Simulation summary

Calculations on a free-standing 2D crystal of SnCdO2 with GGA-PBE yield a mean 2D Young's modulus of 22.96 N/m.

With GGA-PBE, we obtain for La2Pd3IrGa4 [P4mm] a cell volume per atom of 19.9 Å3/atom.

Calculations on SrPbAsI [Pmm2] (under an applied pressure of 0.5 GPa) with GGA-PBEsol yield a cell parameter a of 4.288 Å, a cell length b of 5.056 Å, a cell length c of 8.029 Å, a crystallographic density Dx of 4.737 g cm⁻³, a mean nearest-neighbour distance of 2.916 Å and a shortest bond length from I to its first coordination sphere of 3.162 Å.

With GLLB-SC, we obtain for Mg4CBr4 [I4/mmm] (at 3 GPa) a calculated direct gap Eg,dir of 2.936 eV.

Calculations on CaAl2HfO6 [Imm2] ([100] axis strained uniaxially by -1.2%) with LDA yield an electron effective mass m* of 1.12 m₀.

With SevenNet-l3i5 (machine-learned potential), we obtain for W2CuPt [Pmm2] a ΔEf of 0.05 eV per atom.

Calculations on Ge3Si3N8 [Pm] with PBE+D3(BJ) yield an electron effective mass m* of 0.36 m₀.

Calculations on Sn3Ge3N8 [R-3m] with MACE-MPA-0 (machine-learned potential) yield a ΔEf of 0.13 eV per atom.

Calculations on WMoN2 [P3m1] (-3% biaxial strain in the (0001) plane, other dimensions held) with RPBE yield a DOS within ~0.2 eV of EF of 0.334 states/eV per atom.

With GGA-PBEsol, we obtain for K2GeF6 [P-3m1] (+1.5% uniaxial strain along [0001], other dimensions held) a mean nearest-neighbour distance of 2.048 Å, a shortest bond length from Ge to its first coordination sphere of 1.821 Å and a distance from germanium to the furthest atom in its first coordination sphere of 1.821 Å.

Calculations on VNbO5 [Pm] (+1.6% (001) biaxial strain) with GGA-PBEsol yield a harmonic mean of the directional hole effective masses of 2.079 m₀, an energy relative to the unstrained structure of 4.669 meV/atom and a mean in-plane normal stress in the tension-positive convention of 4.043 GPa.

With GGA-PBEsol, we obtain for RuTaO4 [Cmmm] a crystallographic density Dx of 8.637 g cm⁻³, a mean nearest-neighbour distance of 1.997 Å, a cell parameter a of 6.483 Å, a cell length b of 6.596 Å, a cell length c of 3.111 Å and a mean bond length between the Ta site and its 6 nearest neighbours of 2.003 Å.